PET-MAD-S 1.6+D3(BJ) (machine-learned potential) predicts that a free-standing 2D crystal of AlGa5Se6 (ε_biax = +0.75% in plane) has an energy relative to the unstrained cell of 1.054 meV/atom and a mean in-plane stress, positive in tension of 0.726 N/m.